r2SCAN+rVV10 run on Hg3TeS2 [C2, monoclinic] finished: heat of formation = -0.2 eV/atom
r2SCANh run on Ag16GeSi7S24 [P1, triclinic] finished: theoretical Eg^SOC = 2.40 eV, ρ = 4.42 g/cm³, E_compound − E_competing phases = 2 meV/atom
DFT-r2SCAN run on Ti6O [P-31c, trigonal] finished: net spin moment = 0.0 Bohr magnetons per atom
DFT-r2SCAN run on Zr5Sn3N [P63/mcm] finished: bulk modulus K = 127 GPa
DFT-r2SCAN run on Ga5NiGd [P4/mmm, tetragonal] finished: shear elastic modulus = 49 GPa, Young's modulus E = 124 GPa
DFT-r2SCAN run on Ni4YGe2(201) slab [P4_2/mnm, tetragonal], spin polarisation off finished: surface formation energy = 1.6 J/m²
DFT-r2SCAN run on Pt2V4CN [P-3m1, trigonal] finished: ρ = 11.05 g/cm³, E_compound − E_competing phases = 46 meV/atom, E_coh per atom = 6.10 eV/atom, DOS at EF = 0.62 per eV per atom
DFT-r2SCAN run on PaSbO5 [C2/c, monoclinic] finished: cell volume per atom = 14 Å3/atom